Simulation summary

* Hf₂CoRhSb₂ (100) surface in I4̄2d, tetragonal, NM calculation: r2SCAN surface formation energy 1.9 J m⁻²
* indium(III) nitride (InN) in Pbam, orthorhombic, (601) facet: r2SCAN surface formation energy 1.5 J m⁻²
* Tl₂AlGe₃SiBO₁₂ (100) surface in I4̄, tetragonal: r2SCAN surface formation energy 0.7 J m⁻²
* thorium sesquicarbide (Th₂C₃) in I4̄3d, cubic, (110) facet: r2SCAN surface formation energy 1.3 J m⁻²